Calculated properties

H-terminated 4H-SiC(0001) (one H per surface Si atom), etch step (*C)3Si• + SF6(g) → (*C)3SiF + SF5(g) (the dangling bond taking F from SF6), in-plane cell area of 0.98 nm²; HSE06-D3(BJ)//r²SCAN+rVV10 (remark: on the hexagonally stacked one of this polytype's two terraces); position of the slab's lowest empty electronic level after the step and loss of any gaseous product (vacuum level set to zero) -3.29 eV
θ-TaN(0001) terminated by a full layer of NH at the sites of the next N layer, reaction N-Ta(NtBu)(NEt2)2* + NH2 → N-Ta(NtBu)(NEt2)(NEtCHMe)* + NH3 (hydrogen abstraction by a radical; following N-H* + Ta(NtBu)(NEt2)3 → N-Ta(NtBu)(NEt2)2* + HNEt2; the grafted Ta is bonded to one N of the surface), surface supercell of 0.89 nm²; r²SCAN+rVV10 (remark: not checked against measurements; its electronic state is in doubt); ΔE‡_rev (adsorbed products) 0.96 eV
amorphous gallium-zinc oxide (2:1 Ga:Zn), Ga atom (bonded to 4 O at 1.79 to 1.87 Å), quenched structure 5, no defects; r2SCAN (remark: such values missed their lab check; a learned potential made the glass); ⁷¹Ga QCC (C_Q) -19.9 MHz; quadrupolar asymmetry parameter η$_{Q}$ 0.49
gaseous ZnMe2(NCMe), name: (acetonitrile)dimethylzinc; CCSD(T)//ωB97X-D3(BJ) (remark: not checked against measurements; the ion is at best metastable); vertical detachment energy of the anion 1.20 eV
bond-breaking step CH$_{3}$C(CH$_{2}$)CH$_{2}$* → CH$_{2}$CCH$_{2}$* + CH$_{3}$* on η2-CuAl(001) (b < c < a) terminated in Al/Cu; harmonic transition-state theory on RPBE//rev-vdW-DF2; log10 k$_{f}$(200 °C) in s⁻¹ -6.4; log10 k$_{f}$(300 °C) in s⁻¹ -3.1; log10 k$_{f}$(400 °C) in s⁻¹ -0.7; log₁₀(k_−1/s⁻¹), reverse step, per site with θ = 1 for each reacting adsorbate, T = 300 °C -4.8
hydroxylated monoclinic HfO2(-111), with 2.3 terminal OH, 2.3 bridging OH and 2.3 H2O per nm², Ga atom (in C2H6Ga; bonded to 2 C, and to 2 O of the surface) of the adsorbed product of the step O-H* + GaMe3 → O-GaMe2* + CH4, coverage 0.76 per nm²; HSE06 ΔSCF on r²SCAN+rVV10 geometries (remark: not checked against measurements; the product may have lower forms); Ga 2p3/2 core-level shift (CLS) from gallium coordinated to 3 C in an isolated GaMe3 molecule -1.27 eV
WC (P-6m2), free-standing 1.49 nm diameter [10-10] nanowire, 84 atoms per repeat, as W42C42; PBEsol on rescaled r²SCAN geometries (remark: not checked against measurements); per-atom excess energy E$_{exc}$ vs. bulk (0 K) 0.809 eV per atom; effective surface energy γ$_{eff}$ at 0 K (excess energy per nominal area) 4.65 J/m²
ordered Mg$_{0.75}$Cd$_{0.25}$Te (P$\bar{4}$3m), As replacing Mg (As$_{Mg}$), chemically ordered alloy; HSE06; ZPL position for hole capture by a center of charge 0 1.65 eV; lattice relaxation energy for hole capture by the 0 charge state 0.87 eV; avg. phonon energy (h⁺ capture at q = 0) 16 meV; lower-bound Huang-Rhys factor for capture of a hole by the defect with charge 0 53.6; classical activation barrier to radiationless hole capture at a centre of charge 0 0.18 eV; vertical emission energy for radiative hole capture by the 0 state 0.78 eV
amorphous In-Ga-Zn oxide (In:Ga:Zn = 1:3:6), Zn atom (with a share of the trapped electrons; neighbours O at 1.99, 2.05 and 2.11 Å; nearest metal Ga at 2.41 Å; 4.47 Å from the defect) at an O vacancy holding one H (charge -1; as H on metal; the missing O was bonded to 1 Ga and 3 Zn; nearest metals Ga at 1.8 Å, Zn at 2.0 Å, Zn at 2.0 Å, Zn at 2.6 Å and In at 3.3 Å); HSE06 on r²SCAN geometries (remark: such values missed their lab check; a learned potential made the glass; it may ionize in a larger cell; metals trap two of the electrons, and in HSE06 such forms are almost never as stable as charge +1); ⁶⁷Zn NQCC (C_Q) 30.9 MHz; quadrupolar asymmetry parameter η$_{Q}$ 0.41
dangling orbital on arsenic back-bonded to two Ga atoms close to where Al$_{2}$O$_{3}$ meets the As-terminated (001) face of GaAs, 0.7 Å into the GaAs from interface 1, the upper As-terminated (001) face of GaAs against Al2O3, total charge 0, reaction: among the atoms of As• + NH3, a step that breaks As-As, Al-N and N-H and forms As-N, As-H and Al-N; HISS (remark: one path at one site in one model; the dangling bond's spin starts on another atom; not checked against measurements); energy of the initial state with respect to the neutral dangling bond plus free NH$_{3}$ -0.48 eV; E$_{FS}$ − E(DB⁰) − E(NH$_{3}$, gas) 0.36 eV
(001)-oriented polar orthorhombic Hf$_{0.5}$Zr$_{0.5}$O$_{2}$ (space group Pca2_1) between short-circuited tantalum-terminated TaN(111) electrodes, 8 cation planes thick, ordered alloy, rock-salt TaN strained to fit the film, abrupt single-domain model, polarization counted from cubic fluorite, with 1/2 O removed and 1/2 F added for each outermost cation at its top interface, polarized toward the top interface; r²SCAN+rVV10 (remark: not checked against measurements; an electrode reconstructed; an electrode reconstructed in the reference capacitor; includes any change in the interface's reconstruction); energy change from the stoichiometric interface (relative to O2 and F2 at 0 K, uncorrected) 0.16 eV per O replaced
polar Pca2₁ phase of Hf$_{0.5}$Zr$_{0.5}$O$_{2}$ with 3.12 cat.% Zn and 3.12 cat.% W, zero external stress, single Hf$_{15}$Zr$_{15}$ZnWO$_{64}$ SQS cell, concerted ferroelectric switching by O migration across the cation layers via Pbcm; HSE06 on r²SCAN+rVV10 geometries (remark: not checked against measurements); activation barrier for ferroelectric switching 176.1 meV per formula unit